DFT results

HSE06 gives a selenium-vacancy complex (V$_{\mathrm{Si}}$–Se$_{\mathrm{Si}}$) in silicon (Si) (charge +1, spin 1/2, about Cs symmetry, nucleus: Si with 4 Si at 2.35 to 2.36 Å, 3.83 Å from the atom with the most spin, mean of 2 alike) (remark: the isotropic part lacks core polarization) a principal ²⁹Si hyperfine value (smallest in size) of -22.1 MHz, a principal ²⁹Si hyperfine value (middle in size) of -23.0 MHz and a principal ²⁹Si hyperfine value (largest in size) of -37.3 MHz.